Simulation summary

aluminium fluoride (AlF3) (Cmcm) / diffusion Monte Carlo on cohesion (with LDA's fixed nodes, against r2SCAN) / cohesive energy correction ΔE_coh from diffusion quantum Monte Carlo 0.05 eV/atom
sodium aluminum telluride NaAlTe2 (I-42d) / diffusion Monte Carlo on cohesion (with LDA's fixed nodes, against r2SCAN) / cohesive energy correction ΔE_coh from diffusion quantum Monte Carlo 0.10 eV/atom
α-PbO2-type calcium chloride / diffusion Monte Carlo on cohesion (with LDA's fixed nodes, against r2SCAN) / cohesive energy correction ΔE_coh from diffusion quantum Monte Carlo 0.00 eV/atom
zinc-blende boron phosphide (F-43m) / diffusion Monte Carlo on cohesion (with LDA's fixed nodes, against r2SCAN+rVV10) / cohesive energy correction ΔE_coh from diffusion quantum Monte Carlo -0.25 eV/atom
scandium carbodiimide (Sc2(CN2)3) (R-3c) / diffusion Monte Carlo on cohesion (with LDA's fixed nodes, against r2SCAN) / cohesive energy correction ΔE_coh from diffusion quantum Monte Carlo -0.07 eV/atom
BaAl(BO3)F2 (P-62c) / diffusion Monte Carlo on cohesion (with LDA's fixed nodes, against r2SCAN) / cohesive energy correction ΔE_coh from diffusion quantum Monte Carlo 0.00 eV/atom
B6Sb (R-3m) / diffusion Monte Carlo on cohesion (with LDA's fixed nodes, against r2SCAN+rVV10) / cohesive energy correction ΔE_coh from diffusion quantum Monte Carlo -0.23 eV/atom
BaClF5 (P21/m) / diffusion Monte Carlo on cohesion (with LDA's fixed nodes, against r2SCAN) / cohesive energy correction ΔE_coh from diffusion quantum Monte Carlo -0.16 eV/atom